First-principles data

the aqueous cleavage of the Zr-O bond of Zr(OH)3-OZr(OH)3 (a cluster model of ZrO2) by H2SO4, 3 further explicit waters, etchant at 1 mol/L, its parts already together, a path on which the metal first binds the new group by PBE0-D3(BJ)/SMD//B3LYP-D4 (remark: this method missed its lab check; includes the metal's uptake of water; the metal may hold too few waters; forms with a further bridge, which can be much lower, were left out) => G(TS1) − G(separated reactants) for Zr–O formation at 25 °C -85.2 kJ mol⁻¹, free energy of intermediate 2, with the bond unbroken and a new non-aqua ligand on the metal centre, relative to the isolated reactants at 25 °C -127.8 kJ mol⁻¹, ΔG(separated reactants → Int3, 25 °C) with the bond unbroken and a new metal-bound group other than H₂O -99.8 kJ mol⁻¹
OH⁻-induced splitting of the Si–Si linkage in SiH2F-SiH3 (a molecular model of silicon) in water with N(CH3)4⁺ present, microsolvated by 3 additional H2O, c(preassociated etchant) = 1 mol/L, associative path by r2SCAN-D4/SMD//B3LYP-D4 (remark: this method missed its lab check; no saddle was found, so a constrained structure stands in for it; in ωB97M-V/SMD it lies below a neighboring minimum, so is no barrier from that side) => G(TS1) − G(separated reactants) for Si–O formation at 25 °C 24.3 kJ mol⁻¹